DD-r2SCAN gives P on Si's site next to interstitial O in β-Si3N4 (space group P63/m) (net spin 0 μB at charge +1 and 1 μB at charge 0, in a metastable form at charge +1) (remark: it has rearranged away from the named sites; a lower electronic state was found; the pair isn't bound at some charges; such values missed their lab check) a relaxation energy (charge +1, from the geometry of charge 0) of 1.62 eV and a relaxation energy (charge 0, from the geometry of charge +1) of 4.28 eV.
r2SCAN predicts that Ge on the Hf site in ordered Hf₀.₅Zr₀.₅O₂ (space group Pc) (spin magnetic moments of 1 and 0 μB in charge states +1 and 0, respectively) (remark: from an extrapolated curve; such values missed their lab check) has a relaxation energy (charge +1, from the geometry of charge 0) of 1.00 eV and a Huang Rhys factor (charge +1, from the geometry of charge 0) of 33.